crystal & system & functional & remark & distance from the attacked Ge to the leaving Se [Å] & distance from the attacked Ge to the molecule's attacking H [Å] & distance from the molecule's attacking H to the transferred H [Å] & distance from the leaving Se to the transferred H [Å] \\
\hline
a-GeSe$_2$ & reaction Ge-Se + H2 → Ge-H + H-Se of one molecule with one Ge-Se bond, product state, one 2.4 Å Ge–Se bond chosen for a low-energy product, attacked Ge bonded to 4 Se, leaving Se bonded to 2 Ge at 79° to the reacting bond & r2SCAN+rVV10 & a learned potential made the glass & 3.80 & 1.53 & 2.63 & 1.48 \\